Simulation summary

SrPbSiGeO₆ (space group Pmmm, orthorhombic), -1.5% biaxial strain in the (001) plane / DFT-PBEsol / ΔE vs. the undeformed cell: 7.154 meV/atom / half-trace of the in-plane stress tensor (compression negative): -7.285 GPa